First-principles data

At the r2SCAN ΔSCF level, S on O's site in monoclinic HfO2 (P21/c) (charge +2, on the O site with 3 Hf at 2.04 to 2.14 Å, atom: O with 1 S at 1.72 Å and 3 Hf at 2.15 to 2.27 Å, 1.7 Å from the defect) (remark: such values missed their lab check) shows a core-level O 1s binding-energy shift (relative to the same site in the perfect crystal) of 2.55 eV, a core-level O 1s binding-energy shift (relative to the mean over O's sites in the perfect crystal) of 2.30 eV, an initial-state part of the O 1s shift (relative to the same site in the perfect crystal) of 2.74 eV and a final-state (screening) part of the O 1s shift (relative to the same site in the perfect crystal) of -0.19 eV.
According to PBEsol ΔSCF on r2SCAN+rVV10 geometries, a Sn atom (in C6H18N3Sn; bonded to 3 N, and to Ir of the surface) of reacted Sn(NMe2)4 (split into C6H18N3Sn (on Ir) and C2H6N (on Ir)) on bare (111)-oriented iridium surface (adsorbate coverage of 0.98 per nm²) (remark: not checked against measurements; other products may be lower) has a core-level Sn 3d5/2 binding-energy shift (relative to Sn bonded to 4 N in gaseous Sn(NMe2)4, after adding the adsorbate-free surface's work function) of -0.05 eV.
According to HSE06 on r2SCAN geometries, an O atom (bonded to 1 In, 1 Ga and 1 Zn; 2.51 Å from the defect) at an O vacancy holding one H (charge -1; as H on metal; the missing O was bonded to 1 Ga and 2 Zn; nearest metals Zn at 1.8 Å, Zn at 2.5 Å, Ga at 2.7 Å, Zn at 3.4 Å and Ga at 3.8 Å) in reduced-density amorphous InGaZnO4 (ρ = 5.53 g cm⁻³) (remark: such values missed their lab check; a learned potential made the glass; metals trap two of the electrons, and in HSE06 such forms are almost never as stable as charge +1) has a quadrupole coupling C_Q of ¹⁷O of 5.71 MHz.
According to r2SCAN+rVV10, a 6-atom Co cluster adsorbed on Si(111) whose top Si atoms each carry one CH3 (minimum-energy piled-up or vertical arrangement) has a shortest Co-Co distance within the cluster of 2.26 Å, a shortest distance to a surface H atom of 2.06 Å, a net Bader charge on the cluster of 0.08 e, a net Hirshfeld spin moment on the cluster of 13.8 μB and an adhesion energy against the free cluster frozen in this shape (positive if bound) of 0.70 eV.
At the DFT (r2SCAN) level, zinc- and tungsten-codoped wurtzite AlN, with 25% and 8.33% of cation sites occupied, respectively (zero stress, single Al32Zn12W4N48 SQS, homogeneous polarization switching via the nonpolar h-BN-like phase) (remark: not checked against measurements; a structure wasn't relaxed in its final electronic state; an electronic state is unsure; a structure has almost no gap, so the k-mesh may be too coarse) shows a switching barrier of 219.6 meV per formula unit and an energy of the reversed state relative to the start, with the dopants left in place of 19.8 meV per formula unit.
According to DFT (LDA), monoclinic (P21/c) ZrO2 with Ca on 6.25% of the cation sites and W on 6.25% of the cation sites (stress-free, one quasi-random Zr28Ca2W2O64 cell) has a mean static permittivity (at fixed strain) of 20.4, a lowest principal static permittivity (at fixed strain) of 16.6, a middle principal static permittivity (at fixed strain) of 21.5 and a highest principal static permittivity (at fixed strain) of 23.2.
According to RPBE//r2SCAN+rVV10, the etch step *AlF + *N + HF(g) + H2O(g) → *AlF-F + *N-H + H2O(g) (HF splitting its H-F bond over AlF and N, with H2O as the proton's relay) on AlN(0001), with three F for every four top Al atoms (1.00 nm² cell, site where one nitrogen atom initially has bonds of 1.91, 1.93, 1.94 and 1.95 Å to aluminum) (remark: not checked against measurements; other bonds change too; the polar slab has an unscreened field; the product isn't quite the equation's) has a reaction energy (from the separated reactants to the separated products) of 0.35 eV and a reaction energy (from the separated reactants to the adsorbed products, before desorption) of -1.60 eV.
According to RPBE on r2SCAN geometries, Mo_Os at the (0001) I2 stacking fault in Os (No. 194) (remark: not checked against measurements; the reference site may not be converged) has a segregation energy (on the site nearest the fault plane, negative if bound) of -0.024 eV.
At the ωB97M-V//PBE0-D3(BJ) level, the gas-phase reaction NiF2 + SiH4 → NiHF + SiH3F (remark: not checked against measurements) shows a reaction enthalpy at 298 K of -25.5 kJ/mol, a Gibbs energy of reaction at 298 K and 1 bar of -33 kJ/mol, a Gibbs energy of reaction at 500 K and 1 bar of -39 kJ/mol and a Gibbs energy of reaction at 700 K and 1 bar of -44 kJ/mol.
At the HSE06-D3(BJ)//r2SCAN+rVV10 level, the reaction O-TiCl3* + H2O → O-TiCl2(OH)* + HCl (co-reactant's ligand exchange; following O-H* + TiCl4 → O-TiCl3* + HCl; the grafted Ti is bonded to one O and one OH of the surface) on hydroxylated anatase-phase TiO2 (001), terminal OH site density 4.7 per nm² (1.28 nm² slab cell) (remark: not checked against measurements) shows an adsorption energy before reaction (negative if bound) of -0.93 eV.
According to optB88-vdW on rev-vdW-DF2 geometries, an ordered monolayer of the phosphonic acid C6H6F9O3P (R-PO(OH)2 → RPO3H* + ½ H2, R = 1H,1H,2H,2H-perfluorohexyl) on bare (110)-oriented tungsten surface (1-molecule cell, 2.36 molecules/nm²) (remark: not checked against measurements) has a reaction energy per molecule (from the uncoated surface and the gas, negative if favourable) of -3.10 eV.
According to DLPNO-CCSD(T)/CBS//B3LYP-D4 plus ωB97M-V/SMD solvation, Si–O bond cleavage in Si(OH)3-OSiH3 (a cluster model of SiO2) by HF2⁻ in aqueous solution (1 further explicit water, etchant at 1 mol/L, associative path) (remark: this method missed its lab check; the change with temperature is unreliable; with so few waters the separated reactants lie too high, so the etchant seems too reactive) has a log10 of the Eyring rate per bond in s⁻¹ (80 °C, 1 mol/L of etchant) of 5.3.
At the transition-state theory on r2SCAN+rVV10 level, HfCl4 adsorbed on a full inhibitor layer of acetic acid (bound by AcOH + OH* → C2H3O2* + H2O; 3.9 per nm²) on amorphous Ta2O5 surface with an OH density of 4.7 nm⁻² (lateral cell area: 1.27 nm²) (remark: not checked against measurements; one patch of a glass that a learned potential made; the slab has a lower form; with estimated vibrations) shows a Arrhenius activation energy of molecular desorption (250 °C) of 1.79 eV, a log10 of the prefactor of molecular desorption in s⁻¹ (250 °C) of 17.1, a log10 of the rate constant of molecular desorption in s⁻¹ (150 °C) of -4.3, a log10 of the rate constant of molecular desorption in s⁻¹ (250 °C) of -0.2 and a log10 of the rate constant of molecular desorption in s⁻¹ (350 °C) of 2.6.
At the DFT (r2SCAN) level, an O atom (bonded to 3 In and 1 Zn; 2.08 Å from the defect) at interstitial H (charge -1; as a hydroxyl; nearest metals Zn at 2.7 Å, In at 2.7 Å, In at 2.8 Å, Zn at 2.8 Å and In at 3.0 Å) in amorphous indium-zinc oxide (1:1 In:Zn) (remark: not checked against measurements; a learned potential made the glass; it may ionize in a larger cell; metals trap two of the electrons, and in HSE06 such forms are almost never as stable as charge +1; includes a lasting rearrangement of the glass; without the cell's charged background, about 0.2 eV higher per unit of positive charge; with the core hole its sign may differ) shows an initial-state O 1s binding-energy shift (relative to its element's mean in the defect-free film) of 0.47 eV and an initial-state O 1s binding-energy shift (relative to the same atom without the defect) of 0.31 eV.
According to transition-state theory on HSE06-D3(BJ)//r2SCAN+rVV10, MoO2Cl2 adsorbed on a full inhibitor layer of aniline (bound by aniline + OH* → C6H6N* + H2O; 4.5 per nm²), less one molecule per cell, on amorphous Al2O3 with 7.2 OH per nm² (1.11 nm² cell, gas at 10 Pa) (remark: not checked against measurements; one patch of a glass that a learned potential made; the slab has a lower form; with estimated vibrations) has a log10 of the equilibrium fractional coverage by the intact molecule, ignoring reactions (400 °C) of -9.8.
At the r2SCAN with semicore states level, an O atom (bonded to 2 In and 2 Ga at 1.88 to 2.44 Å) in amorphous indium-gallium oxide (3:1 In:Ga) (defect-free, melt-quenched sample 1) (remark: such values missed their lab check; a learned potential made the glass) shows a quadrupole coupling C_Q of ¹⁷O of -2.29 MHz.
At the r2SCAN on r2SCAN+rVV10 geometries level, a C atom (in C4F5; bonded to 2 C and F; C-C 1.33 to 1.43 Å, C-F 1.37 Å) of reacted hexafluorobutadiene (split into C4F5 (on N) and F (on Si)) on amorphous Si3N4 bearing 4.3 NH2 groups and 4.3 NH groups per square nanometer (adsorbate coverage of 0.86 per nm²) (remark: one small patch, and a learned potential made the glass; the surface is metastable, as it has a lower form; other products may be lower; less sure, as electrons probably drifted into a level that the hole pulls down) shows a Bader charge of C (with the core hole, counting its charge) of -0.57 e and an adsorbate's gain of Bader electrons with the core hole (which overstates the charge transfer) of 0.20.
According to r2SCAN+rVV10//rev-vdW-DF2, the reaction Al(CH3)3F* → Al(CH3)2F* + CH3* on Al/Ir-terminated IrAl(110) (remark: the same calculation in rev-vdW-DF2 missed its lab check; no saddle was found on the path) has an energy of the proposed path's top above the adsorbed reactant of 0.00 eV.
According to HSE06 on r2SCAN geometries, an O atom (bonded to 1 In and 2 Ga; 2.75 Å from the defect) at an O vacancy holding one H (charge +1; as H on metal; the missing O was bonded to 4 In; nearest metals In at 2.1 Å, In at 2.3 Å, In at 2.3 Å, In at 2.5 Å and Ga at 3.5 Å) in amorphous multicomponent oxide with In, Ga and Zn cations in a mole ratio of 3:1:2 (remark: such values missed their lab check; a learned potential made the glass) has a quadrupole coupling C_Q of ¹⁷O of 5.82 MHz.
At the r2SCAN-D4/SMD//B3LYP-D4 level, the oxidative attack of H2O2 on the In–P bond of the InCl2(H2O)–PH2 cluster model of InP in water (3 additional explicit water molecules, 1 M etchant, stepwise oxidation) (remark: this method missed its lab check; the metal has fewer neighbors than in many solids, so may react far more easily than its film; the metal may hold too few waters; ωB97M-V's barriers on metals are below measured ones) shows a Gibbs energy barrier at 25 °C (largest rise from the reactants or any minimum reached first) of 68.8 kJ/mol and a log10 of the Eyring rate per bond in s⁻¹ (25 °C, 1 mol/L of etchant) of 0.7.
According to PBE0-D3(BJ)//ωB97X-D3(BJ), the gas-phase dissociative ionization e⁻ + SbCl5 → SbCl4 + Cl⁺ + 2 e⁻ (remark: not checked against measurements) has a thermochemical threshold energy at 0 K of 15.29 eV.
At the transition-state theory on r2SCAN+rVV10 level, (dimethylamino)trimethylsilane adsorbed on SiO2(101) (α-cristobalite, 4.9 single SiOH/nm²) (lateral cell area: 1.63 nm²) (remark: not checked against measurements) shows a Arrhenius activation energy of molecular desorption (250 °C) of 0.93 eV, a log10 of the prefactor of molecular desorption in s⁻¹ (250 °C) of 18.1, a log10 of the rate constant of molecular desorption in s⁻¹ (150 °C) of 6.9, a log10 of the rate constant of molecular desorption in s⁻¹ (250 °C) of 9.1, a log10 of the rate constant of molecular desorption in s⁻¹ (350 °C) of 10.5 and a log10 of the rate constant of molecular desorption in s⁻¹ (450 °C) of 11.5.
At the RPBE//rev-vdW-DF2 level, the reaction Co(tmeda)Cl2* → CoCl2* + tmeda* on Si-terminated CoSi2(111) (tmeda: tetramethylethylenediamine) (remark: this method puts whole depositions too far uphill) shows a reaction energy (each species adsorbed separately) of -0.56 eV.
At the one-shot HSE06 on r2SCAN+rVV10 orbitals and geometries level, a free-standing (011) film of 8 cation layers cut from polar orthorhombic (Pca21) Hf0.5Zr0.5O2 (polar axis c, Hf and Zr in alternate planes, with 1 HCl taken up on each face per 37 Å² cell) (remark: not checked against measurements) shows an energy of the crystal that it was cut from relative to the bulk monoclinic (P21/c) phase of 66.1 meV per cation.
According to ωB97X-D3(BJ), SiH4 oxidative addition at Ir(Me-amd)(CO) forming IrH(Me-amd)(SiH3)(CO) in the gas phase (Me-amd: N,N'-dimethylacetamidinate) has a Si-H distance (broken bond, in the product) of 2.18 Å, a Si-H Mayer bond order (broken bond, in the product) of 0.18, a Ir-Si distance (new bond in the product) of 2.29 Å, a Ir-Si Mayer bond order (new bond in the product) of 1.08, a Ir-H distance (new bond in the product) of 1.59 Å and a Ir-H Mayer bond order (new bond in the product) of 0.81.
At the LDA on rescaled PBEsol geometries level, the step along [1-10] on the (110) surface of Mo (Im-3m) (unreconstructed, one layer high) (remark: not checked against measurements; not resolved from the numerical error) shows a step-step repulsion coefficient A (in an energy per length of A/w² for terraces of width w) of -288 meV Å.
At the PBE0-D3(BJ)/SMD//B3LYP-D4 level, the H3O⁺-assisted cleavage of the Si–N bond of Si(NHSiH3)3-NH2 (a Si3N4 model cluster) by HF in water (associative mechanism, 3 additional explicit waters, preformed etchant complex at 1 mol/L) (remark: this method missed its lab check) shows a Gibbs energy of the product complex relative to the separated reactants (25 °C) of -102.8 kJ/mol.
According to ωB97M-V without VV10//ωB97X-D3(BJ), gaseous MoCl4(OiPr) (name: tetrachloro(isopropoxo)molybdenum) (remark: not checked against measurements) has a mean static electronic polarizability of 22.2 Å³.
At the optB88-vdW//rev-vdW-DF2 level, the reaction Pt(CH3)2(CO)2(g) + 1/3 Si3H8(g) → PtSi(s) + 2 CO(g) + 4/3 H2(g) + 2 CH3(g) (remark: this method missed its lab check, putting depositions too far uphill) shows an electronic reaction energy of 2.60 eV, a reaction free energy with each gas at 1 bar (200 °C) of -0.20 eV, a reaction free energy with each gas at 1 bar (300 °C) of -0.71 eV and a reaction free energy with each gas at 1 bar (400 °C) of -1.21 eV.
According to ωB97M-V//ωB97X-D3(BJ), the insertion TiBr4(g) + SiCl2(g) → Ti(SiBrCl2)Br3(g) (remark: this method missed its lab check on activation energies; part of the path wasn't followed, so the barrier may be higher) has a transition-state enthalpy at 298 K (relative to the separated reactants, singlet path) of 26.5 kJ/mol.
According to DFT (r2SCAN), oxygen-vacancy–chlorine complex near the interface of an amorphous Al2O3 film on amorphous InGaZnO4 (in the amorphous InGaZnO4, 6.4 Å away from interface 1) (remark: one site in one model; shallow levels aren't counted; includes a wider rearrangement of the stack) has a stable charge with the Fermi level at the VBM of amorphous InGaZnO4 of 2 e and a stable charge with the Fermi level at the CBM of amorphous InGaZnO4 of 1 e.
According to HSE06 on r2SCAN geometries, an In atom (neighbours O at 2.03, 2.14, 2.34 and 2.59 Å; H at 1.73 Å; nearest metal Zn at 3.16 Å; 1.73 Å from the defect) at an O vacancy holding one H (charge -1; as H on metal; the missing O was bonded to 1 In and 2 Zn; nearest metals Zn at 1.8 Å, In at 2.1 Å, Zn at 2.8 Å, Zn at 2.8 Å and Zn at 3.0 Å) in amorphous multicomponent oxide with In, Ga and Zn cations in a mole ratio of 1:3:6 (remark: such values missed their lab check, which had only other elements; a learned potential made the glass; it may ionize in a larger cell; metals trap two of the electrons, and in HSE06 such forms are almost never as stable as charge +1) has a quadrupole coupling C_Q of ¹¹⁵In of -564 MHz and a field-gradient asymmetry η of 0.50.